Calculations on an O atom (bonded to 1 In, 1 Ga and 1 Zn; 2.71 Å from the defect) at an O vacancy holding two H (charge 0; as two H on metals; the missing O was bonded to 3 Zn; nearest metals Zn at 1.6 Å, Zn at 2.1 Å, Zn at 2.3 Å, Zn at 3.1 Å and In at 3.7 Å) in amorphous InGaZnO4 (cooled at 270 K/ps) with r2SCAN (remark: such values missed their lab check; a learned potential made the glass) yield a quadrupole coupling C_Q of ¹⁷O of 3.62 MHz and a field-gradient asymmetry η of 0.23.